Within r2SCAN, with faces that a learned potential relaxed and DFT didn't, Gd₂CBr (space group R-3m, rhombohedral) is found to have an energy of formation of a 5 nm nanocrystal based on surface slabs optimised with an ML potential instead of DFT of -0.940 eV atom⁻¹.

Be-doped GaAs (10^19 cm⁻³) grown at 600 °C with an anion share of 0.5 was studied in r2SCAN (remark: in holes, at the solubility limit), where its log10 doping limit (cm⁻³) equals 20.37.

YNbN₂Cl₂ (space group I4mm, tetragonal) was studied in r2SCAN+D4, where its mass density equals 3.98 g cm⁻³ and its E_compound − E_competing phases equals 111 meV atom⁻¹.

ZrCuAu₂ (space group Fm-3m, cubic) was studied in r2SCAN meta-GGA, where its mass density equals 13.21 g cm⁻³, its E_compound − E_competing phases equals 95 meV atom⁻¹, its atomization energy per atom equals 4.50 eV atom⁻¹ and its D(EF) equals 0.61 per eV per atom.

Within r2SCAN+rVV10, CuTcO₄ (space group I-4, tetragonal) is found to have a volume per atom of 15 A^3/atom.

Within HSE06+D3, Cs₂Ba₂Mg₃(CO₃)₆ (space group R-3, rhombohedral) is found to have a theoretical band-gap energy of 5.2 eV.

Within r2SCAN+rVV10, ScNi3H (space group Pm-3m) is found to have a volume per atom of 10 A^3/atom.

Within r2SCAN meta-GGA, the (010) surface plane of LaSi (lanthanum monosilicide) (space group Cmcm, orthorhombic) is found to have a surface energy γ of 0.7 J m⁻².